Simulation summary

With PBEsol ΔSCF on r2SCAN+rVV10 geometries, we obtain for a surface Hf atom (bonded to 3 O and 4 F, and to O of the adsorbate; 2.1 Å below the adsorbate-free surface's top heavy atom) beside intact adsorbed H2O on F-terminated m-HfO2(-111) (18.3 F nm⁻²) (areal coverage of 0.76 per square nanometer) (remark: its lab check passed, but had no case like this; the surface is metastable, as it has a lower form; a bond of the surface opens; less sure for a transition metal in a compound) a core-level Hf 4f7/2 binding-energy shift (relative to the substrate's own line) of 1.04 eV.